BN in F$\bar{4}$3m, oxygen-for-nitrogen substitution complexed with a nitrogen vacancy (ON–VN), charge +1, spin 1/2, about Cs symmetry, nucleus: B with 2 N at 1.56 Å and 1 B at 1.93 Å, with the most spin; HSE06 hybrid DFT (remark: this charge is never the stable one; in a test radical the isotropic part was over 25% off the all-electron value); A(¹¹B) principal value (smallest in magnitude) -5.49 MHz; ¹¹B principal hyperfine component A$_{2}$ (intermediate in magnitude) -6.18 MHz; largest-magnitude principal value of the ¹¹B hyperfine tensor 81.6 MHz; core-polarization correction to the ¹¹B Fermi-contact hyperfine coupling -40.0 MHz